* monoclinic HfS4V in Pc, no. 7: DFT (PBEsol) Hf–neighbour distance averaged over the 7 closest atoms 2.567 Å